Simulation summary

Task: estimate the RPBE//rev-vdW-DF2 result for CCHCH₂O adsorbed on the Pt (111) facet (remark: the same calculation in rev-vdW-DF2 missed its lab check).
Answer: E_f [CH₄(g)/H₂O(g)/H₂(g) reference] 5.23 eV